## tetragonal VCo2Si2 (No. 139)
LDA (VWN) results
D(E) averaged from about 0.2 eV below to about 0.2 eV above E_F: 0.728 states/eV per atom

## NbW3Ru2C3 (P3m1)
r²SCAN-L results
D(E) averaged from about 0.2 eV below to about 0.2 eV above E_F: 0.645 states/eV per atom

## tetragonal AuSiP2 (No. 115)
HISS results
D(E) averaged from about 0.2 eV below to about 0.2 eV above E_F: 0.331 states/eV per atom
⟨v_F⟩: 4.974 10⁵ m/s

## monoclinic Sn2Ge3C (No. 8)
GAM results
D(E) averaged from about 0.2 eV below to about 0.2 eV above E_F: 0.068 states/eV per atom

## SrCuPtSn2 (I-4m2)
r²SCAN+SOC results
D(E) averaged from about 0.2 eV below to about 0.2 eV above E_F: 0.446 states/eV per atom

## tetragonal Pt2YBa (No. 123), on the lattice of CaYPt2
HSE06 hybrid DFT results
D(E) averaged from about 0.2 eV below to about 0.2 eV above E_F: 0.281 states/eV per atom
⟨v_F⟩: 8.100 10⁵ m/s

## TiMo5Ge2 (P-4m2)
TM results
D(E) averaged from about 0.2 eV below to about 0.2 eV above E_F: 0.465 states/eV per atom

## B2 PtSc
PBEsol+SOC results
D(E) averaged from about 0.2 eV below to about 0.2 eV above E_F: 0.625 states/eV per atom
⟨v_F⟩: 6.507 10⁵ m/s

## monoclinic Si2Ge3C (No. 8)
r²SCAN+SOC results
D(E) averaged from about 0.2 eV below to about 0.2 eV above E_F: 0.060 states/eV per atom

## tetragonal Rh3RuMo2Si2 (No. 107), -2.4% uniaxial strain along [110]
v2-sregTM results
D(E) averaged from about 0.2 eV below to about 0.2 eV above E_F: 0.443 states/eV per atom

## tetragonal InTi2ZrB (No. 123)
TM results
D(E) averaged from about 0.2 eV below to about 0.2 eV above E_F: 0.689 states/eV per atom

## W5TaAl2 (P-4m2)
mBEEF results
D(E) averaged from about 0.2 eV below to about 0.2 eV above E_F: 0.282 states/eV per atom

## orthorhombic CaGe (No. 63)
r²SCAN+SOC results
D(E) averaged from about 0.2 eV below to about 0.2 eV above E_F: 0.365 states/eV per atom

## orthorhombic AgAuZr2 (No. 47), on the lattice of Zr2AuZn
r2SCAN meta-GGA results
D(E) averaged from about 0.2 eV below to about 0.2 eV above E_F: 0.898 states/eV per atom
⟨v_F⟩: 4.900 10⁵ m/s
direction-averaged Drude plasma frequency: 6.417 eV
⟨ρλ⟩ (orientational average): 7.515 10⁻¹⁶ Ω m²

## rhombohedral Al3MgCa2 (No. 166)
HSE06 hybrid DFT results
D(E) averaged from about 0.2 eV below to about 0.2 eV above E_F: 0.456 states/eV per atom
Voigt–Reuss–Hill shear modulus: 36.61 GPa
isotropic Young's modulus in the Voigt–Reuss–Hill (VRH) scheme: 87.98 GPa
C11: 97.23 GPa
C12: 28.60 GPa
C13: 20.35 GPa

## tetragonal CuRh (No. 99), on the lattice of PtCu
HSE12 results
D(E) averaged from about 0.2 eV below to about 0.2 eV above E_F: 0.602 states/eV per atom

## BSb (R-3m)
r²SCAN+rVV10 results
D(E) averaged from about 0.2 eV below to about 0.2 eV above E_F: 0.043 states/eV per atom

## hexagonal In2Cu2ZrY (No. 187)
DFT-LDA results
D(E) averaged from about 0.2 eV below to about 0.2 eV above E_F: 0.803 states/eV per atom

## rhombohedral ZrTe2 (No. 166), at 1.5 GPa
r²SCAN+D3(BJ) results
D(E) averaged from about 0.2 eV below to about 0.2 eV above E_F: 0.238 states/eV per atom
⟨v_F⟩: 4.919 10⁵ m/s

## trigonal Hf6CNO (No. 149), -1.5% uniaxial strain along [1-100]
vdW-DF-cx results
D(E) averaged from about 0.2 eV below to about 0.2 eV above E_F: 0.672 states/eV per atom

## tetragonal VSb2 (No. 140)
HSEsol results
D(E) averaged from about 0.2 eV below to about 0.2 eV above E_F: 0.445 states/eV per atom

## trigonal MoHfS3Te (No. 156), at 0.5 GPa
DFT-LDA results
D(E) averaged from about 0.2 eV below to about 0.2 eV above E_F: 0.655 states/eV per atom

## tetragonal YMg2Sr (No. 123)
BLYP results
D(E) averaged from about 0.2 eV below to about 0.2 eV above E_F: 1.034 states/eV per atom
⟨v_F⟩: 2.630 10⁵ m/s
direction-averaged Drude plasma frequency: 2.854 eV
Drude ħω_p (ab-plane component): 3.134 eV
bare c-axis plasma frequency ω_p,c: 2.188 eV
⟨ρλ⟩ (orientational average): 18.40 10⁻¹⁶ Ω m²

## Nd2AuZnSi2 (P-6m2)
HSE06 hybrid DFT results
remark: doubtful: the run may have ended in a false, metastable or unconverged electronic or spin state
D(E) averaged from about 0.2 eV below to about 0.2 eV above E_F: 1.055 states/eV per atom
spin polarization ratio near the Fermi energy: 92.12 %
max. atomic spin moment m_s: 3.560 μ_B

## tetragonal Co5Fe4 (No. 139), on the lattice of Fe4Pd5
DFT (PBEsol) results
D(E) averaged from about 0.2 eV below to about 0.2 eV above E_F: 1.033 states/eV per atom
spin polarization ratio near the Fermi energy: -66.74 %
max. atomic spin moment m_s: 2.869 μ_B

## tetragonal Co2ZrSi2 (No. 139)
DFT-LDA results
D(E) averaged from about 0.2 eV below to about 0.2 eV above E_F: 0.544 states/eV per atom

## monoclinic Pb2Hg2AsP2Sb (No. 5)
DFT (PBEsol) results
D(E) averaged from about 0.2 eV below to about 0.2 eV above E_F: 0.140 states/eV per atom
Voigt–Reuss–Hill shear modulus: 16.89 GPa
isotropic Young's modulus in the Voigt–Reuss–Hill (VRH) scheme: 45.53 GPa
ν_H: 0.348
v_L (polycrystal): 3.089 km/s
S-wave velocity of the polycrystalline material: 1.492 km/s

## tetragonal Ni8ReCr (No. 83)
DFT-LDA results
D(E) averaged from about 0.2 eV below to about 0.2 eV above E_F: 0.999 states/eV per atom

## trigonal GaZn2Y3 (No. 164)
DFT-LDA results
D(E) averaged from about 0.2 eV below to about 0.2 eV above E_F: 0.957 states/eV per atom

## trigonal MoZr2Se3Te3 (No. 156)
HSE06 hybrid DFT results
D(E) averaged from about 0.2 eV below to about 0.2 eV above E_F: 0.178 states/eV per atom

## cubic VBa2SbO6 (No. 225)
r²SCAN+SOC results
remark: doubtful: the run may have ended in a false, metastable or unconverged electronic or spin state
D(E) averaged from about 0.2 eV below to about 0.2 eV above E_F: 0.542 states/eV per atom

## tetragonal Sn2WNb5 (No. 115)
r2SCAN meta-GGA results
D(E) averaged from about 0.2 eV below to about 0.2 eV above E_F: 0.980 states/eV per atom